{"formula": "orthorhombic HgCu2SbSe2S2", "sg": "No. 42", "case": "1:1 superlattice", "xc": "GGA-PBEsol", "atomic volume [Å3/atom]": 23.1}
{"formula": "rhombohedral V3Mo3Si2", "sg": "No. 155", "case": "1:1 superlattice", "xc": "TASK", "electronic density of states near the Fermi level (within about 0.4 eV) [states/eV per atom]": 0.436}
{"formula": "orthorhombic Ag2BiSb", "sg": "No. 51", "case": "1:1 superlattice", "xc": "GGA-PBEsol", "electronic density of states near the Fermi level (within about 0.4 eV) [states/eV per atom]": 0.425}
{"formula": "monoclinic SrCaVO3", "sg": "No. 13", "case": "2:2 superlattice", "xc": "HSE06 hybrid DFT", "remark": "not the ground state", "calculated bandgap energy [eV]": 2.03}